DFT results

1. MgHg2Cd2Se5 (magnesium mercury cadmium selenide) (I-4m2), valence-band holes: HSE06+SOC largest ratio of power factor to scattering time at room temperature 5.7 ×10¹⁰ W/(m K² s), largest ratio of power factor to scattering time at 600 K 16 ×10¹⁰ W/(m K² s), largest ratio of power factor to scattering time at 900 K 27 ×10¹⁰ W/(m K² s)
2. ScCuSi (scandium copper silicide) (Pnma), valence-band holes: r²SCAN+SOC (remark: The undoped crystal's own electrons and holes change the coefficient by 10 μV/K or more up to 10²¹ per cm³ at 300 K, up to 10²¹ at 600 K and up to 10²¹ at 900 K, and the second set's often at heavier doping and lower temperature too. Those values hang on the overlap, and on giving electrons and holes the same relaxation time. r2SCAN can close a real gap. HSE06 gives these bands no gap) largest ratio of power factor to scattering time at room temperature 1.3 ×10¹⁰ W/(m K² s), largest ratio of power factor to scattering time at 600 K 2.8 ×10¹⁰ W/(m K² s), largest ratio of power factor to scattering time at 900 K 3.1 ×10¹⁰ W/(m K² s)
3. ZrSnO4 (C2/c), electrons: HSE06+SOC largest ratio of power factor to scattering time at room temperature 7.1 ×10¹⁰ W/(m K² s), largest ratio of power factor to scattering time at 600 K 19 ×10¹⁰ W/(m K² s), largest ratio of power factor to scattering time at 900 K 34 ×10¹⁰ W/(m K² s)
4. wollastonite (CaSiO3) (P-1), holes: r²SCAN+SOC (remark: The holes are so heavy that they may hop rather than move in bands, which the calculation assumes) largest ratio of power factor to scattering time at room temperature 4.4 ×10¹⁰ W/(m K² s), largest ratio of power factor to scattering time at 600 K 5.9 ×10¹⁰ W/(m K² s), largest ratio of power factor to scattering time at 900 K 6.7 ×10¹⁰ W/(m K² s)
5. AsTeS2 (P1), electron transport: HSE06+SOC largest ratio of power factor to scattering time at room temperature 10 ×10¹⁰ W/(m K² s), largest ratio of power factor to scattering time at 600 K 23 ×10¹⁰ W/(m K² s), largest ratio of power factor to scattering time at 900 K 34 ×10¹⁰ W/(m K² s)
6. Zn3Se2S (Cc), electron transport: HSE06+SOC largest ratio of power factor to scattering time at room temperature 1.6 ×10¹⁰ W/(m K² s), largest ratio of power factor to scattering time at 600 K 4.4 ×10¹⁰ W/(m K² s), largest ratio of power factor to scattering time at 900 K 7.8 ×10¹⁰ W/(m K² s)
7. Cu2MoO4 (Fddd), holes: HSE06+SOC largest ratio of power factor to scattering time at room temperature 4.9 ×10¹⁰ W/(m K² s), largest ratio of power factor to scattering time at 600 K 12 ×10¹⁰ W/(m K² s), largest ratio of power factor to scattering time at 900 K 19 ×10¹⁰ W/(m K² s)
8. Cu2GaBSe4 (I-4), valence-band holes: r²SCAN+SOC (PF/τ)_max (300 K, abs(S) ≥ 100 μV/K) 13 ×10¹⁰ W/(m K² s)